Calculated properties

Task: estimate the DFT (r2SCAN) result for an O atom (bonded to 1 In and 3 Zn; 2.65 Å from the defect) at interstitial H (charge +1; as a hydroxyl; nearest metals Zn at 2.4 Å, Zn at 2.5 Å, Ga at 2.6 Å, In at 2.8 Å and Zn at 2.8 Å) in non-crystalline InGaZnO$_4$ formed by cooling at 270 kelvin per picosecond (remark: not checked against measurements; a learned potential made the glass; includes a lasting rearrangement of the glass; without the cell's charged background, about 0.2 eV higher per unit of positive charge; with the core hole its sign may differ).
Answer: initial-state O 1s core-level binding energy shift relative to the O average in the defect-free film -0.30 eV and initial-state ΔBE(O 1s) vs. the same atom without the defect -0.01 eV

Q: What does r2SCAN+rVV10 give for the band of the antisymmetric N-H stretch of weakly hydrogen-bonded NH2 bonded to Si (7 modes per cell) at the reacting site before the step N-H* + MoCl5 → N-MoCl4* + HCl on β-Si$_3$N$_4$(0001) with NH$_2$ and NH coverages of 6.0 and 6.0 nm⁻² (lateral cell size 1.5 nm²)?
A: The mean bond length ⟨r⟩ of the stretching bonds is 1.011 angstrom, the bond-parallel Cartesian force constant k$_∥$ between the two bonded atoms is 41.8 eV/Å² and the H···N hydrogen-bond length is 2.24 angstrom.

Q: What does vdW-DF2 give for HfF$_4$ on Mo(110) with one threefold-hollow O per two surface Mo atoms in a (2×1) arrangement (0.89 intact molecules per nm²) (remark: not checked against measurements)?
A: The adsorption energy, defined as E(adsorbate/surface) − E(surface) − E(free adsorbate) is -1.44 eV.

Q: What does DFT (LDA) give for wurtzite-structure ZnO with 50% of its cation sites occupied by Mg (film orientation (0001), -2% biaxial strain, Zn$_{24}$Mg$_{24}$O$_{48}$ simulation cell, one quasi-random structure) (remark: the same calculation in r2SCAN+rVV10 missed its lab check)?
A: The ε∞ (E ⊥ c) is 3.66 and the ε$_∞$,∥ is 3.78.

Task: estimate the HISS result for interstitial O in amorphous Ga-Zn oxide (Ga:Zn = 1:5) (at a site where it rests at charge 0 as a peroxide ion, with O bonded to Zn at 1.99 Å, Zn at 2.02 Å, and O bonded to Zn at 2.05 Å, Zn at 2.12 Å, Fermi level at the conduction band minimum, against ½O2) (remark: a learned potential made the glass; not checked against measurements, and a related check on crystals missed; a single hole may be bound too weakly; one site in one model).
Answer: formation energy of the defect in the -1 charge state -0.98 eV

Task: estimate the B2GP-PLYP-D3(BJ)//ωB97X-D3(BJ) result for the electron-attachment-induced fragmentation of vapor-phase SeH(NH$_2$) into Se(NH$_2$)⁻ and neutral H (remark: not checked against measurements).
Answer: thermochemical onset at 0 K 1.40 eV

Task: estimate the HSE06 ΔSCF on r2SCAN+rVV10 geometries result for a surface O atom (bonded to 2 Hf, and to Hf of the adsorbate; accepting an H bond from O; 0.6 Å below the adsorbate-free surface's top heavy atom) beside intact adsorbed HfBr4 on hydroxylated monoclinic HfO2(-111), with 2.3 terminal OH and 2.3 bridging OH per nm² (coverage 0.76 per nm²) (remark: its lab check passed, but had no case like this; at best metastable, as a reacted form is lower; a bond of the surface opens).
Answer: binding energy E$_b$ of the oxygen 1s level with respect to the vacuum level of the surface without adsorbates (calibrated to one measured line) 535.59 eV and O 1s core-level shift with respect to the substrate line 0.39 eV

Task: estimate the hybrid DFT (HSE06) result for an O vacancy with added H near the interface of orthorhombic Hf0.5Zr0.5O2(100) on amorphous SiO2 (d = 0.7 Å from interface 1, in the o-Hf$_{0.5}$Zr$_{0.5}$O$_2$ region) (remark: one site in one model; the passivant doesn't stay bonded at the defect; includes a wider rearrangement of the stack; its depth differs with its charge; not checked against measurements).
Answer: passivation reaction energy (negative if exothermic) exchanging atoms with H2 molecules (Fermi level at mid-gap of orthorhombic Hf0.5Zr0.5O2) -1.11 eV

Task: estimate the PW6B95-D3(BJ)//ωB97X-D3(BJ) result for the reactant complex of the gas-phase abstraction Ru(EtCp)2 + H → Ru(cyclo[C(CH2CH2)CHCHCHCH])(EtCp) + H2 (doublet state) (remark: not checked against measurements).
Answer: ΔH_298 with respect to the isolated reactants -2.5 kJ mol⁻¹

Task: estimate the ωB97M-V//ωB97X-D3(BJ) result for gaseous ReO2F2⁺ (cation of: difluorodioxorhenium).
Answer: spin multiplicity of the ground state 1

Q: What does rev-vdW-DF2 give for SiI2N(CH3)2 adsorbed on Si-terminated tetragonal WSi2(112)?
A: The longest Si-I bond length in the adsorbate is 2.65 angstrom.

Task: estimate the r2SCAN+rVV10 result for Ba-doped SrTiO$_3$ perovskite (4 Ba replacing Sr per 8 f.u.) (one quasi-random cell, (111) film at +2% biaxial strain, space group Cc) (remark: not checked against measurements; for one orientation of the dopants).
Answer: strain energy E$_{strain}$ relative to the zero-stress cell 46.7 meV per formula unit and in-plane stress (σ$_{xx}$ + σ$_{yy}$)/2 (tensile positive) 5.8 GPa

Task: estimate the ωB97M-V/C-PCM//B3LYP-D4 result for the aqueous cleavage of the Si-O bond of Si(OH)3-OSiF3 (a cluster model of SiO2) by OH⁻ (3 further explicit waters, etchant at 1 mol/L, associative path) (remark: this method missed its lab check).
Answer: activation free energy at 25 °C (largest rise from the reactants or any earlier minimum) 46.6 kJ mol⁻¹ and log10 of the reaction rate per bond in 1/s from the Eyring equation at 25 °C with 1 M etchant 4.6

Q: What does r2SCAN+rVV10 give for the reaction BH2* → BH* + H* (decomposition of an adsorbed fragment; the group's H moves to a surface C atom that is bonded to its site) at two bonded surface atoms (Si-BH2 and bare C) on otherwise H-covered 4H-SiC(11-20) (1.07 nm² cell) (remark: other bonds change too; the surface rearranged as it relaxed)?
A: The R(H-C) in the transition-state geometry, new bond is 1.47 angstrom, the d(B–H) at the TS (bond cleaved) is 1.31 angstrom and the lower limit of the transition-state imaginary frequency is 1137 cm⁻¹.

Q: What does a collision-limit estimate on ωB97M-V//PBE0-D3(BJ) give for the gas-phase reaction SbEtCl2 → SbCl2 + Et (remark: not checked against measurements)?
A: The common logarithm of an upper bound on the high-pressure-limit rate constant in s⁻¹ at 200 °C is -6.1, the common logarithm of an upper bound on the high-pressure-limit rate constant in s⁻¹ at 300 °C is -1.6 and the common logarithm of an upper bound on the high-pressure-limit rate constant in s⁻¹ at 400 °C is 1.5.

Task: estimate the DFT (r2SCAN) result for the D023 Al3Zr(114) / 7 atomic planes of Ta-terminated rock-salt TaN(111) / D023 Al3Zr(114) junction (lowest layer named first, shared in-plane supercell holding 1:7:1 surface cells, peak strain 3.5%, angle between close-packed rows across the lower interface 26°, across the upper 26°, metal on both sides oriented alike) (remark: this method missed its lab check; an idealized interface).
Answer: adhesive work between TaN and the Al$_3$Zr above it 3.73 J m-2

Q: What does optB88-vdW//r2SCAN+rVV10 give for the reaction O-[C5H13O2Si]* + MoCl5 → O-MoCl4* + [C5H13O2Si]Cl at a full inhibitor layer of trimethoxy(propyl)silane (bound by Si(nPr)(OMe)3 + H* → SiC5H13O2* + CH4O; 1.8 per nm²) on TiN(111) with a full monolayer of O at the next-layer N lattice sites and 1/3 ML H bonded to O (lateral cell area: 1.62 nm²) (remark: not checked against measurements; the adsorbed precursor is ionized, so this holds only at about one per cell)?
A: The ΔE‡ (from the adsorbed state) is 2.30 eV.

Task: estimate the ωB97M-V/SMD//B3LYP-D4 with 12 explicit outer waters result for [SbF(OH)$_2$(H$_2$O)]⁰(aq) (seesaw, S = 0).
Answer: summed IAO partial charge of the outer waters 0.00 e

Q: What does r2SCAN+rVV10 on r2SCAN geometries give for an Ni atom inserted into amorphous CaMgSi$_2$O$_6$ (q = +1 e, Fermi level in mid-gap, arithmetic mean over the global-minimum sites of the cells) (remark: not checked against measurements; a learned potential made the glass)?
A: The insertion energy relative to bulk Ni is 1.28 eV and the solution energy relative to a free Ni atom is -3.57 eV.

Q: What does scalar-relativistic LDA give for the silicon–zinc neutral-atom pair in isolation (lowest potential curve found, separated-atom asymptote set to zero) (remark: not checked against measurements)?
A: The V(r = 0.2 Å) is 8002.8 eV, the V(r = 0.25 Å) is 5024.9 eV, the V(r = 0.3 Å) is 3282.3 eV, the V(r = 0.35 Å) is 2215.6 eV, the V(r = 0.4 Å) is 1537.6 eV and the V(r = 0.45 Å) is 1101.2 eV.

Task: estimate the r2SCAN+rVV10 result for Co single atom + V_Se(top) + V_Se(bottom), nearest pair, in free-standing 1T-HfSe$_2$ monolayer (relaxed adsorption geometry) (remark: the spin state depends on the k-mesh).
Answer: m$_{Hirshfeld}$(Co) 0.64 μB and total magnetization 1 μB

Q: What does hybrid DFT (HSE06) give for Ga-site Mn (Mn$_{Ga}$) in GaN (net charge 0, S = 2 spin state, roughly trigonal (C_3v))?
A: The integrated spin density summed over all Ga sites is 0.10 electrons, the integrated spin density summed over all Mn sites is 3.81 electrons and the integrated spin density summed over all N sites is 0.09 electrons.

Task: estimate the transition-state theory on r2SCAN+rVV10 result for bis(ethylcyclopentadienyl)ruthenium adsorbed on a full inhibitor layer of butyltrihydroxysilane (bound by Si(nBu)(OH)3 → SiC4H11O3* + H*; 2.8 per nm²), less one molecule per cell, on methylated amorphous SiO2 (a model of SiOCH), with 2.8 Si-CH3 and 1.4 OH per nm² (1.45 nm² cell) (remark: not checked against measurements; one patch of a glass that a learned potential made; the slab may have a lower form; with estimated vibrations).
Answer: activation energy for molecular desorption from the Arrhenius equation at 250 °C 0.79 eV, log10 of the attempt frequency for molecular desorption in s⁻¹ at 250 °C 18.2, log10 of the rate coefficient for molecular desorption in s⁻¹ at 150 °C 8.8, log10 of the rate coefficient for molecular desorption in s⁻¹ at 250 °C 10.7 and log10 of the rate coefficient for molecular desorption in s⁻¹ at 350 °C 11.9

Q: What does r2SCAN+rVV10 give for WCl6 adsorbed on hydroxylated monoclinic ZrO2(-111), with 4.5 bridging OH per nm² (coverage 0.75 per nm², intact) (remark: at best metastable, as a reacted form is lower in r2SCAN+rVV10; a bond of the surface opens)?
A: The net Bader charge of the adsorbate is -0.52 e and the vacuum level shift ΔE$_{vac}$ due to adsorption is 1.08 eV.